compound, space group, system, theory, remark, computed energy gap [eV], expt.
MnPt3Ni4, P4/mmm, -, DFT-LDA, not the ground state; doubtful: the cell isn't fully relaxed, 0.0, -
GaBN2, P-4m2, -, HSE06 hybrid DFT, -, 4.4, -
α-tetrathiafulvalene (C6H4S4), -, at p = 6 GPa, rVV10, -, 0.8, -
K2CaCd2Te4, C2/m, on the lattice of K2SrCd2Te4, HSE06 hybrid DFT, -, 2.1, -
ordered SnSe0.5Te0.5, Cm, -, HSE06 hybrid DFT, -, 0.7, -
MnFe2B4, Immm, -, DFT (PBEsol), -, 0.0, -
rhombohedral bismuth, R-3m, sheared by +0.75% between the [1-100] and [11-20] axes, BEEF-vdW, -, 0.0, "unstrained Bi (R-3m): smallest direct gap 0.01 eV (semimetal, gap at L point, approximate)"
MoW2S8, P-3m1, -, rev-vdW-DF2, -, 0.0, -
TaHf2P3, Immm, at p = 3 GPa, SCAN, -, 0.0, -
Co3Ni4, R3, +1.5% shear strain between [1-100] and [0001], OFR2, -, 0.0, -
ordered LuTe0.5S0.5, R-3m, -, HSE06 hybrid DFT, -, 0.0, -
Sc6WO12, R-3, -1% uniaxial strain parallel to [1-100], TASK, -, 4.2, -